Computed values

Ca5LaN4 [No. 12]
functional: DFT (PBEsol)
theoretical band gap: 0.00 eV

Al2Cs2P2S [No. 12]
functional: HSE06 hybrid DFT
theoretical band gap: 2.60 eV

Cu4Pd4Pt [No. 139], (110) face, 11.4 Å film
functional: r2SCAN meta-GGA
theoretical band gap: 0.00 eV

ordered Zn0.25Cd0.75S0.25Se0.5Te0.25 [No. 38]
functional: HSE06 hybrid DFT
theoretical band gap: 0.91 eV

NbTa2 [No. 164], (10-10) face, 4.0 Å film
functional: PBEsol+DMFT
theoretical band gap: 0.00 eV

KICl2 (potassium dichloroiodate) [No. 15], (001) face, 8.7 Å film
functional: DFT (PBEsol)
theoretical band gap: 2.50 eV

BaAlGa3O7 [P63]
functional: r2SCAN meta-GGA
theoretical band gap: 4.12 eV

O2RbSc, (110)-oriented slab, about 10 Å thick (on the ordered crystal's own axes)
functional: HISS
theoretical band gap: 4.59 eV

TiSiO4 (titanium orthosilicate) [No. 14]
functional: HISS
theoretical band gap: 4.04 eV

AuCaScTe3 [No. 11], (001) face, 9.6 Å film
functional: DFT (PBEsol)
theoretical band gap: 0.39 eV

ordered Ba0.5Sr0.25Ca0.25Te [No. 10]
functional: DFT (PBEsol)
theoretical band gap: 1.36 eV

CoPSe (cobalt phosphoselenide) [No. 198], (001) face, 13.8 Å film
functional: DFT (PBEsol)
theoretical band gap: 0.18 eV